Within r2SCAN+rVV10 shifted to the HSE06 gap, C14H15N3OS2 [P-1] is found to have an energy at which direct absorption first reaches 1 per micrometre of 4.05 eV, a calculated excess of the optical onset over the energy gap of 0.30 eV, an energy at which direct absorption first reaches 10 per micrometre of 4.34 eV, a direct optical absorption coefficient α at λ = 589 nm of 0.00 per μm and a limiting efficiency of a 0.5-micrometre-thick solar cell based on the direct absorption spectrum of 0.1 %. GaNaO6Se2 [Pnma] was studied in r2SCAN shifted to the HSE06 gap, where its energy at which direct absorption first reaches 1 per micrometre equals 5.45 eV, its calculated excess of the optical onset over the energy gap equals 0.40 eV, its energy at which direct absorption first reaches 10 per micrometre equals 5.77 eV, its direct optical absorption coefficient α at λ = 589 nm equals 0.00 per μm and its limiting efficiency of a 0.5-micrometre-thick solar cell based on the direct absorption spectrum equals 0.0 %. Within r2SCAN+rVV10 shifted to the HSE06 gap, C12H10Cl3P [C2/c] is found to have an energy at which direct absorption first reaches 1 per micrometre of 4.60 eV, a calculated excess of the optical onset over the energy gap of 0.07 eV, an energy at which direct absorption first reaches 10 per micrometre of 4.64 eV, a direct optical absorption coefficient α at λ = 589 nm of 0.00 per μm and a limiting efficiency of a 0.5-micrometre-thick solar cell based on the direct absorption spectrum of 0.0 %. Within r2SCAN shifted to the HSE06 gap, BaC8N8Pt2Rb2 [P4/mmm] is found to have an energy at which direct absorption first reaches 1 per micrometre of 2.78 eV, a calculated excess of the optical onset over the energy gap of 0.00 eV, an energy at which direct absorption first reaches 10 per micrometre of 2.96 eV, a direct optical absorption coefficient α at λ = 589 nm of 0.00 per μm and a limiting efficiency of a 0.5-micrometre-thick solar cell based on the direct absorption spectrum of 7.2 %.